First-principles data

Q: What does r2SCAN+rVV10 give for Pb$_3$I$_2$Cl$_4$ in R$\bar{3}$m (remark: without LO-TO splitting)?
A: The highest zone-center phonon frequency is 183 cm-1.